Simulation summary

Task: estimate the HSE06 result for ordered Ge₀.₉₃₇₅Si₀.₀₆₂₅ (F4̄3m, no. 216).
Answer: computed band gap 0.79 eV

Q: What does r2SCAN give for ordered Hg₀.₅Cd₀.₅Te (I4̄2d, no. 122)?
A: The ρ is 6.68 g/cm³, the signed distance to the hull of all other phases (positive above) is 5 meV/atom and the cohesive energy per atom is 1.90 eV/atom.

Task: estimate the r2SCAN result for the (001) facet of RuRhIrZnGa₂Ge₂ (Pnn2, no. 34).
Answer: surface energy γ 1.77 J/m2

Task: estimate the r2SCAN result for Sr₂Rh₄B₃ (C2, no. 5).
Answer: E_f -0.53 eV/atom